DFT results

Q: What does RPBE//rev-vdW-DF2 give for the reaction Ru(dmbd)(CO)3(g) + 17 O3(g) → Ru(s) + 6 CO2(g) + 3 CO(g) + 17 O2(g) + 5 H2O(g) (dmbd: 2,3-dimethylbutadiene) (remark: this method missed its lab check, putting depositions too far uphill)?
A: The electronic reaction energy is -57.22 eV, the reaction free energy with each gas at 1 bar (200 °C) is -66.05 eV, the reaction free energy with each gas at 1 bar (300 °C) is -67.91 eV and the reaction free energy with each gas at 1 bar (400 °C) is -69.73 eV.

Q: What does a collision-limit estimate on CCSD(T)//PBE0-D3(BJ) give for the gas-phase reaction SiMe2(OH)2 → SiMe2(OH) + OH (remark: not checked against measurements)?
A: The log10 of an upper bound on the high-pressure rate constant in s⁻¹ (200 °C) is -43.2, the log10 of an upper bound on the high-pressure rate constant in s⁻¹ (300 °C) is -32.4 and the log10 of an upper bound on the high-pressure rate constant in s⁻¹ (400 °C) is -24.8.

Q: What does ωB97M-V//PBE0-D3(BJ) give for the gas-phase reaction Ga(NCO)3 → Ga(NCO)2 + NCO (remark: not checked against measurements)?
A: The bond dissociation enthalpy at 298 K is 407.0 kJ/mol, the Gibbs energy of reaction at 298 K and 1 bar is 357 kJ/mol, the Gibbs energy of reaction at 500 K and 1 bar is 321 kJ/mol and the Gibbs energy of reaction at 700 K and 1 bar is 285 kJ/mol.

Q: What does r2SCAN on r2SCAN+rVV10 geometries give for a surface N atom (bonded to 2 H and Si, and to Al of the adsorbate; donating an H bond to N; 0.1 Å below the adsorbate-free surface's top heavy atom) beside intact adsorbed AlMe2Cl on NH2/H-terminated Si(100)-(2×1) (one of each per dimer, all NH2 on the same side of the dimer row) (coverage = 0.85/nm2)?
A: The Bader charge of N (ground state) is -1.74 e and the Bader charge of N (with the core hole, counting its charge) is -1.55 e.

Task: estimate the ωB97M-V//ωB97X-D3(BJ) result for the gas-phase dissociation WF5(NEt2)⁺ → WF5 + NEt2⁺ (rearranged) (remark: not checked against measurements; the ion is at best metastable).
Answer: dissociation energy at 0 K -0.92 eV

Q: What does PBEsol on HSE06 geometries give for V(Zn) in zincite (ZnO) (charge 0, spin 1, about Cs symmetry, nucleus: Zn with 4 O at 1.93 to 2.01 Å, 2.01 Å from the atom with the most spin, mean of 2 alike) (remark: the isotropic part lacks core polarization)?
A: The isotropic ⁶⁷Zn hyperfine coupling a is -7.04 MHz and the axial ⁶⁷Zn hyperfine coupling b (A∥ = a + 2b) is 1.05 MHz.

Task: estimate the PBEsol ΔSCF on r2SCAN+rVV10 geometries result for a Cl atom (bonded to Ti of the surface) of reacted MoOCl4 (split into Cl3MoO (on O and Ti) and Cl (on Ti)) on clean anatase TiO2(101) (coverage = 0.86/nm2) (remark: not checked against measurements; other products may be lower).
Answer: core-level Cl 2p3/2 binding-energy shift (relative to Cl bonded to Mo in gaseous MoOCl4) -2.63 eV

Q: What does r²SCAN give for a dangling-bond center P2O≡In• near the interface between Al2O3 and an In-terminated InP(001) substrate (0.5 Å into the InP from interface 1, the upper cation-terminated (001) face of InP against Al2O3, total charge +1, reaction: In-H + H in a bond of the channel → bare In + H2) (remark: one path at one site in one model; the bonds that change differ from those named; an end point may not be fully relaxed; not checked against measurements)?
A: The reverse barrier is 1.10 eV.

Q: What does HSE give for a vacancy of As next to interstitial H in zinc-blende GaAs in F-43m (charge -1, spin 1/2, about C1 symmetry, nucleus: Ga with 3 As at 2.48 to 2.50 Å and 1 H at 2.56 Å, with the most spin) (remark: this charge is never the stable one; the isotropic part lacks core polarization)?
A: The principal ⁶⁹Ga hyperfine value (smallest in size) is 2213 MHz, the principal ⁶⁹Ga hyperfine value (middle in size) is 2218 MHz and the principal ⁶⁹Ga hyperfine value (largest in size) is 2424 MHz.

Task: estimate the harmonic transition-state theory on optB88-vdW//rev-vdW-DF2 result for the MoSi2(110) surface step (CH3)3CNH(a) → (CH3)3CN(a) + H(a) (tetragonal phase, Mo/Si-terminated) (remark: the same calculation in rev-vdW-DF2 missed its lab check on barriers).
Answer: log10 of the forward rate constant in s⁻¹ (200 °C) 7.4, log10 of the forward rate constant in s⁻¹ (300 °C) 8.5, log10 of the forward rate constant in s⁻¹ (400 °C) 9.2 and log10 of the backward rate constant in s⁻¹ (300 °C, per site at unit coverages) 0.2

Q: What does RPBE at r2SCAN's lattice give for P(Hf) in monoclinic HfO2 (charge +1, C1 symmetry, local vibrational mode: the 2nd highest of 4) (remark: its lab check passed, but had no case like this)?
A: The harmonic wavenumber is 979 cm-1.

Task: estimate the dielectric-dependent range-separated hybrid r2SCAN result for Cr on Mo's site in free-standing monolayer 2H-MoSe2.
Answer: most stable charge with Fermi level in mid gap 0.00 e, highest stable charge 1 e and lowest stable charge -1 e

Q: What does r2SCAN ΔSCF give for P on N's site next to a vacancy of N in wurtzite GaN in P63mc (charge +1, atom: N with 4 Ga at 1.91 to 1.99 Å, 3.2 Å from the defect) (remark: such values missed their lab check)?
A: The core-level N 1s binding-energy shift (relative to the perfect crystal) is 0.59 eV, the initial-state part of the N 1s shift (relative to the perfect crystal) is 0.69 eV and the final-state (screening) part of the N 1s shift (relative to the perfect crystal) is -0.10 eV.

Task: estimate the HSE06 + transition-state theory with a kT/h prefactor result for O vacancy near the amorphous Al2O3/amorphous InGaZnO4 interface (0.7 Å into the amorphous InGaZnO4 from interface 2, total charge +1, reaction: H in the O vacancy → the vacancy + H on a nearby anion) (remark: one path at one site in one model; may include a change elsewhere in the stack; not checked against measurements).
Answer: log10 of the zero-point-corrected forward rate per second (at 125 °C) -9.4, log10 of the zero-point-corrected forward rate per second (at 400 °C) -0.1, log10 of the zero-point-corrected reverse rate per second (at 125 °C) 3.1 and log10 of the zero-point-corrected reverse rate per second (at 400 °C) 7.3

Q: What does PBEsol ΔSCF on r2SCAN geometries give for a nearest-neighbor V(N)–Ga(Al) pair in wurtzite AlN (charge +1, atom: Ga with 3 N at 1.96 to 1.97 Å, part of the defect) (remark: such values missed their lab check, which had only other elements)?
A: The core-level Ga 2p binding-energy shift (relative to Ga on Al's site at charge 0) is 0.50 eV.

Task: estimate the r²SCAN result for interstitial H near the interface of amorphous Al2O3 on β-Ga2O3(-201) (4.0 Å into the β-Ga2O3 from interface 2, bonded to 1 O at charge +1, bonded to 2 Ga at charge -1) (remark: one site in one model; shallow levels aren't counted).
Answer: stable charge across the gap of β-Ga2O3 1 e

Q: What does RPBE//rev-vdW-DF2 give for CH3I adsorbed on Al-terminated Al3Ta(110) (remark: the same calculation in rev-vdW-DF2 missed its lab check)?
A: The adsorption energy (negative if bound) is -0.04 eV and the formation energy (against CH4(g), HI(g) and H2(g)) is 0.70 eV.

Task: estimate the r²SCAN result for an In atom (bonded to 5 O; 3.72 Å from the defect) at interstitial H (charge -1; as H on metal; nearest metals Ga at 1.7 Å, In at 2.0 Å, Ga at 2.7 Å, In at 3.3 Å and In at 3.3 Å) in amorphous In-Ga oxide (In:Ga = 1:1) (remark: not checked against measurements; a learned potential made the glass; usually not the lowest form at this charge; without the cell's charged background, about 0.2 eV higher per unit of positive charge; with the core hole its sign may differ).
Answer: initial-state In 1s binding-energy shift (relative to its element's mean in the defect-free film) -0.46 eV and initial-state In 1s binding-energy shift (relative to the same atom without the defect) -0.13 eV

Q: What does CCSD(T)//ωB97X-D3(BJ) give for the appearance of H⁺ from gaseous CF3COOH under electron impact (co-products: CF3CO2 + 2 e⁻) (parent molecule: trifluoroacetic acid)?
A: The thermochemical threshold energy at 0 K is 18.42 eV.

Task: estimate the transition-state theory with Eckart tunneling on PBE0-D3(BJ)//ωB97X-D3(BJ) result for the gas-phase ligand exchange TaF5 + SiH3N(CH3)2 → Ta(N(CH3)2)F4 + SiH3F (remark: not checked against measurements; overstated, as the saddle lies below the reactants).
Answer: log10 of the rate constant in cm³ molecule⁻¹ s⁻¹ (100 °C, high-pressure limit) -13.8, log10 of the rate constant in cm³ molecule⁻¹ s⁻¹ (200 °C, high-pressure limit) -14.1, log10 of the rate constant in cm³ molecule⁻¹ s⁻¹ (300 °C, high-pressure limit) -14.3 and log10 of the rate constant in cm³ molecule⁻¹ s⁻¹ (400 °C, high-pressure limit) -14.5

Task: estimate the ωB97M-V/C-PCM//B3LYP-D4 result for the aqueous cleavage of the Si-Si bond of Si(SiH3)(PH2)(OH)-SiH3 (a cluster model of silicon with phosphorus) by OH⁻ (3 further explicit waters, etchant at 1 mol/L, associative path) (remark: this method missed its lab check; the change with temperature is unreliable).
Answer: log10 of the Eyring rate per bond in s⁻¹ (80 °C, 1 mol/L of etchant) 4.4

Q: What does ωB97M-V//ωB97X-D3(BJ) give for gaseous CuCl(thf) (name: chloro(tetrahydrofuran)copper)?
A: The change in the cation's energy on relaxing from the neutral's geometry is -0.24 eV.

Task: estimate the LDA result for t-phase (P42/nmc) Hf0.5Zr0.5O2 with Gd and Ge dopants on 12.5% and 6.25% of the cation sites and compensating vacancies on 3.12% of the O sublattice (cell and ions relaxed to zero stress, single Hf13Zr13Gd4Ge2O62 SQS cell) (remark: not checked against measurements; 4f levels left out).
Answer: calculated band gap (counting any defect levels) 3.9 eV

Task: estimate the HSE06 ΔSCF on r2SCAN geometries result for Sb(Hf) in ordered Hf0.5Zr0.5O2 in No. 7 (polar orthorhombic phase, Hf and Zr in alternate (001) planes, charge -1, atom: O with 2 Zr at 2.09 to 2.20 Å, 1 Hf at 2.10 Å and 1 Sb at 2.56 Å, 2.6 Å from the defect) (remark: such values missed their lab check).
Answer: core-level O 1s binding-energy shift (relative to the same site in the perfect crystal) -0.80 eV and core-level O 1s binding-energy shift (relative to the mean over O's sites in the perfect crystal) -0.56 eV

Q: What does r²SCAN give for shandite-type Pd3Tl2S2 (r2SCAN-relaxed structure)?
A: The product ρλ of resistivity and mean free path (constant mean free path, along a) is 24.8 ×10⁻¹⁶ Ω m², the product ρλ of resistivity and mean free path (constant mean free path, along c) is 24.0 ×10⁻¹⁶ Ω m² and the product ρλ of resistivity and mean free path (constant mean free path, from the conductivity's mean over directions) is 24.5 ×10⁻¹⁶ Ω m².

Q: What does optB88-vdW//rev-vdW-DF2 give for the reaction H2* → 2 H* on Al-terminated θ-CuAl2(001) precovered with 2.7 (Cp) per nm² (cell cross-section 1.83 nm^2) (remark: not checked against measurements)?
A: The reaction energy (each species adsorbed separately) is 0.03 eV.

Q: What does HSE06 on r2SCAN geometries give for an O atom (neighbours Ga at 1.86 Å (which has 4 O), Zn at 1.92 Å (4 O), Zn at 2.15 Å (4 O), Zn at 2.27 Å (4 O); 2.61 Å from the defect) at an O vacancy (charge +1; the missing O was bonded to 4 Zn; nearest metals Zn at 1.7 Å, Zn at 2.1 Å, Zn at 2.1 Å, Zn at 2.6 Å and Zn at 3.2 Å) in gallium zinc oxide (amorphous, 1 Ga per 2 Zn) (remark: not checked against measurements; a learned potential made the glass; this form is never the stable one in HSE06)?
A: The isotropic ¹⁷O hyperfine coupling is -99.0 MHz, the principal ¹⁷O hyperfine value (smallest in size) is -92.0 MHz, the principal ¹⁷O hyperfine value (middle in size) is -92.0 MHz and the principal ¹⁷O hyperfine value (largest in size) is -113 MHz.

Task: estimate the r2SCAN+rVV10 result for a shorted capacitor of tetragonal (P4mm) PbTiO3 (001) between RuO2-ended SrRuO3(001) electrodes (17 cation planes thick, ending in PbO, at -1% biaxial strain, cubic perovskite SrRuO3 strained to fit the film, abrupt single-domain model) (remark: the same calculation in HSE06 missed its lab check; sensitive to spin; carriers spilled into the film in r2SCAN+rVV10, so barriers and fields reflect a pinned band edge, not the interface).
Answer: electron barrier (interface that the polarization points away from) 1.44 eV, electron barrier (interface that the polarization points toward) -0.11 eV, hole barrier (interface that the polarization points away from) 0.57 eV and hole barrier (interface that the polarization points toward) 2.11 eV

Task: estimate the transition-state theory with Eckart tunneling on ωB97M-V//ωB97X-D3(BJ) result for the gas-phase reaction HCl + Si(NH2)4 → NH3 + SiCl(NH2)3 (second reactant: a molecular model of an amino group; surface modeled: silicon nitride) (remark: not checked against measurements; overstated, as the saddle lies below the reactants).
Answer: log10 of the reaction probability per collision (100 °C, high-pressure limit) -1.8, log10 of the reaction probability per collision (200 °C, high-pressure limit) -2.3, log10 of the reaction probability per collision (300 °C, high-pressure limit) -2.6 and log10 of the reaction probability per collision (400 °C, high-pressure limit) -2.8

Q: What does LAK on r2SCAN geometries give for an In atom (bonded to 5 O; 3.47 Å from the defect) at an O vacancy (charge +2; the missing O was bonded to 2 In and 2 Zn; nearest metals Zn at 2.3 Å, In at 2.5 Å, In at 2.7 Å, Zn at 3.1 Å and Zn at 3.2 Å) in amorphous In-Zn oxide (In:Zn = 1:1) (remark: such values missed their lab check, which had only other elements; a learned potential made the glass)?
A: The quadrupole coupling C_Q of ¹¹⁵In is -306 MHz.

Task: estimate the r2SCAN+rVV10//rev-vdW-DF2 result for the sublimation Zn2(C5Me5)2(s) → Zn2(C5Me5)2(g) (molecular solid, P-1, 2 f.u. per primitive cell) (remark: the same calculation in rev-vdW-DF2 missed its lab check on differences between like compounds).
Answer: static sublimation energy (no vibrations) 141.6 kJ/mol and sublimation enthalpy at 298 K 138.1 kJ/mol

Q: What does r²SCAN give for 3C-SiC (F-43m) with P on 3.12% of the C sites (1.5×10²¹ cm⁻³) (periodic array of neutral dopants, at the undoped r2SCAN lattice, no spin-orbit coupling) (remark: not checked against measurements)?
A: The shift on doping of the lowest level into which the conduction band edge splits is -0.296 eV, the spectral weight of the lowest level into which the conduction band edge splits is 33 %, the shift on doping of the second-lowest level into which the conduction band edge splits is -0.018 eV and the spectral weight of the second-lowest level into which the conduction band edge splits is 66 %.